First-principles data

ordered Ga0.875Al0.125As0.25Sb0.75 (space group Pm) was studied in PET-OMAD-S+D3(BJ) (machine-learned potential) (remark: without LO-TO splitting), where its maximum zone-center phonon frequency (no LO-TO splitting) equals 353 1/cm.

ordered TaPtSi0.5Ge0.5 (space group Pm) was studied in MACE-MPA-0 (machine-learned potential), where its minimum optical phonon frequency ω_min at the Γ point (imaginary modes negative) equals 69.55 1/cm.

Ta3WS6 (space group R3) was studied in DFT (r2SCAN) (remark: doubtful: it includes the strain energy of another functional's geometry), where its E_f equals -0.91 eV/atom.

TiNb3CN3 (space group P3m1) (uniaxial strain ε = -1.2% along [11-20]) was studied in DFT (r2SCAN), where its mean transverse strain ε_trans equals 0.353 %.

Within DFT (PBEsol), Sc4In3Te (space group Cmmm) is found to have a crystallographic density D_x of 5.604 g/cc, a mean nearest-neighbor separation of 2.875 angstrom, a lattice parameter a of 9.434 angstrom, a cell length b of 11.62 angstrom, a length of lattice vector c of 3.524 angstrom and a mean In-site bond distance (CN = 6) of 2.961 angstrom.

Within SevenNet-0 (machine-learned potential), CoGe4 (space group P3121) (keeping the RuGe4 lattice) is found to have a Hill-averaged shear modulus G_H of 17.40 GPa, a VRH Young's modulus of 46.83 GPa, an elastic stiffness coefficient c11 of 73.65 GPa, an elastic stiffness coefficient c12 of 44.03 GPa, an elastic stiffness coefficient c13 of 35.89 GPa and an elastic stiffness coefficient c33 of 76.76 GPa.

YMn2Ga2 (space group P4/nmm) was studied in SevenNet-0 (machine-learned potential) (remark: without LO-TO splitting), where its maximum zone-center phonon frequency (no LO-TO splitting) equals 239 1/cm.

AgInTe2 (space group P3m1) was studied in DFT (PBEsol), where its crystallographic density D_x equals 5.973 g/cc, its mean nearest-neighbor separation equals 2.739 angstrom, its lattice parameter a equals 4.559 angstrom, its length of lattice vector c equals 7.383 angstrom and its mean Te-site bond distance (CN = 4) equals 2.797 angstrom. In experiments on AgInTe2 (chalcopyrite, I-42d), the density is 6.08 g/cm³.

tetragonal CrB (space group I41/amd) (at 15 GPa) was studied in DFT (r2SCAN), where its mean density of states in a window of roughly ±0.2 eV centred on E_F equals 0.462 states/eV per atom.

Within DFT (r2SCAN), SrLaAgZn (space group Pm) (Pm site ordering, fraction of unlike pairs = 75%) is found to have a lattice parameter a of 4.204 angstrom, a cell length b of 4.881 angstrom, a length of lattice vector c of 6.188 angstrom, a crystallographic density D_x of 5.624 g/cc and a mean nearest-neighbor separation of 3.048 angstrom.

Within PET-OMAD-S (machine-learned potential), LuCu2Si (space group Cmcm) is found to have a minimum optical phonon frequency ω_min at the Γ point (imaginary modes negative) of -64.64 1/cm.

Sc4AsTe4 (space group I4/m) was studied in DFT (PBEsol), where its mean atomic volume equals 25.7 Å^3/atom.

Within HSE06+D3, NOClF4 (space group I4cm) is found to have a computed minimum direct energy gap of 3.646 eV.

RuCoSi (space group P4/nmm) was studied in DFT (r2SCAN), where its computed E_gap equals 0.00 eV.

AlCu7 (space group P2/m) was studied in DFT (r2SCAN), where its mean density of states in a window of roughly ±0.2 eV centred on E_F equals 0.270 states/eV per atom.

Within MACE-MPA-0 (machine-learned potential), Ge2AlTaO6 (space group R-3) (R-3 order with 0% unlike pairs) (remark: doubtful: it includes the strain energy of another functional's geometry) is found to have an energy relative to the ordered R3 structure of 159.1 meV atom⁻¹.

CuInSn (space group P4mm) (at p = 1 GPa) was studied in DFT (PBEsol), where its lattice parameter a equals 3.165 angstrom, its length of lattice vector c equals 11.95 angstrom, its crystallographic density D_x equals 8.240 g/cc, its mean nearest-neighbor separation equals 2.870 angstrom, its shortest Cu nearest-neighbour distance equals 2.788 angstrom and its maximum distance from Cu to its first-shell neighbors equals 3.593 angstrom.

Within DFT (PBEsol), tetragonal BaMoO4 is found to have a computed minimum direct energy gap of 4.019 eV. When BaMoO4 (I41/a) is measured, the optical gap is 4.5 eV (scheelite, powder, ball-milled 5 h at 500 rpm, crystallite size 24 nm, UV-Vis absorption).

C9H6AuClN3PS3 (space group P-1) (at p = 2 GPa) was studied in rVV10 (remark: doubtful: two programs disagree under rVV10), where its effective mass of electrons equals 4.61 m_0.

BaMg2Si2O7 (space group C2/c) was studied in r2SCAN+SOC, where its computed E_gap equals 5.45 eV.

Within DFT (PBEsol), CoPd2Ni6 (space group C2/m) is found to have a mean atomic volume of 11.4 Å^3/atom.

Ba5Sb2OTe (space group P4/mmm) (on the lattice of Ba5Sb2OSe) was studied in DFT (r2SCAN), where its computed minimum direct energy gap equals 0.826 eV.

C10H6Br2CuI4N2 (space group P-1) was studied in rVV10, where its E_f equals -0.09 eV/atom.

Within r2SCAN+D3(BJ), BiSF (space group P63mc) is found to have an elastic stiffness coefficient c13 of 45.25 GPa, an elastic stiffness coefficient c33 of 58.19 GPa, an elastic stiffness coefficient c44 of 12.31 GPa and a Voigt-Reuss-Hill Poisson ratio ν_VRH of 0.355.

Within DFT-LDA, Ba2AuO2I (space group R-3m) (remark: without LO-TO splitting) is found to have a maximum zone-center phonon frequency (no LO-TO splitting) of 596 1/cm.

Within DFT (r2SCAN), CaLa2HfO6 (space group P-6m2) is found to have an energy at which optical absorption first reaches 10 per micrometre of 5.064 eV, a reflectance at 589 nm of 12.28 %, a real refractive index (589 nm) of 2.079, an extinction coefficient k at 589 nm of 0.015, a real refractive index (193 nm) of 2.582 and an extinction coefficient k at 193 nm of 0.988.

Within PBEsol+DMFT, TaCr2C (space group Cmmm) is found to have a highest long-lived on-site d-electron moment in the paramagnetic (PM) phase of 0.285 μ_B, a max. d-shell μ_inst of 1.935 μ_B and a ratio of the quasiparticle effective mass to the band mass of 1.243.

ordered TiVSi0.5Ge0.5 (space group I4mm) was studied in DFT (r2SCAN), where its crystallographic density D_x equals 5.615 g/cc, its mean nearest-neighbor separation equals 2.562 angstrom, its lattice parameter a equals 3.568 angstrom, its length of lattice vector c equals 13.86 angstrom and its average distance from the Ti site to its first coordination shell equals 2.826 angstrom.

Within SevenNet-0 (machine-learned potential), NaPrRuH6 (space group F-43m) is found to have a mean atomic volume of 10.5 Å^3/atom.

Within DFT (PBEsol), PuAs (space group Fm-3m) is found to have a mean atomic volume of 23.7 Å^3/atom.

Within DFT (r2SCAN), famatinite (Cu3SbS4) (uniaxial strain ε = +0.8% along [110]) is found to have a mean density of states in a window of roughly ±0.2 eV centred on E_F of 0.147 states/eV per atom, a strain energy E_s of 0.280 meV atom⁻¹ and a longitudinal stress in uniaxial tension (+) or compression (−) of 0.645 GPa.

Within DFT (PBEsol), ordered Ga0.375Al0.625P0.875As0.125 (space group R3m) (ε_biax = +0.75% in the (0001) plane) is found to have a mean atomic volume of 20.9 Å^3/atom.